r2SCAN predicts that Sc₁₃Ni₄Ga₃ (P4₂/nmc, tetragonal) has a minimum plasma frequency over all directions of 0.64 eV, an ωp (maximum over directions) of 0.97 eV, a Fermi speed of 1.05 10⁵ m/s, a ρλ product of 74.8 10⁻¹⁶ Ω m², a ρλ along the best axis of 61.3 10⁻¹⁶ Ω m² and a ρλ along the worst axis of 134.3 10⁻¹⁶ Ω m².

HSE06 gives Cs(OF₂)(PF₆) (P1̄, triclinic) a computed smallest valence-to-conduction band separation at the same k-point of 6.45 eV.

r2SCAN predicts that YFe₂B₂ (I4/mmm, tetragonal) has a modulus of elasticity in shear of 87 GPa and a modulus of elasticity of 217 GPa.

r2SCAN+U predicts that K₅CaCu₅O₆ (C2/m, monoclinic) has a mean atomic volume of 18 Å³/atom.

r2SCAN gives Mg₃Hf₅N₈ (R3̄m, rhombohedral) a formation energy per atom of -1.7 eV atom⁻¹.

r2SCAN gives Mg₅Ag₂P₄ (I4̄2m, tetragonal) a magnetic moment per atom of 0.0 μB/atom.

Boltzmann equation in r2SCAN+rVV10 gives InIrS₃ (I4₁/amd, tetragonal) (temperature: 300) an average κ_lat (r2SCAN+vdW, 300 K) of 8 W/(m·K), a lattice thermal conductivity along the least conductive direction at 300 K (BTE, r2SCAN) of 5.95 W/(m·K), a κph anisotropy ratio (max/min, 300 K, r2SCAN-BTE) of 1.53, an average relative linewidth ⟨Γ/ω⟩ at 300 K from the r2SCAN phonon Boltzmann equation of 0.81 % and a proportion of κL due to wave-like phonon tunnelling at 300 K (Boltzmann equation, r2SCAN) of 3.28 %.

Meep, on r2SCAN with the gap of HSE06 predicts that Fe7TaO12 (Cc) has a wire grid polarizer contrast ratio at 193 nm of 28.8 dB and a WGP transmittance at 193 nm of 28 %.